{"compound": "CrHf14ZrO32", "space_group": "P1", "method": "r2SCAN meta-GGA", "D_calc [g/cc]": 9.57, "energy relative to competing phases [meV atom⁻¹]": 28, "cohesive energy per atom [eV atom⁻¹]": 7.61}
{"compound": "Ca2PN3", "space_group": "Cmce", "method": "r2SCAN meta-GGA", "D_calc [g/cc]": 3.38, "energy relative to competing phases [meV atom⁻¹]": -228, "cohesive energy per atom [eV atom⁻¹]": 4.98}